DFT results

DFT-LDA predicts that monoclinic NaAgTl2S2Se2 [C2] (remark: doubtful: it includes the strain energy of another functional's geometry) has a ΔE_mix vs. I212121 AgTlSSe and I212121 NaTlSSe of 6.005 meV per atom.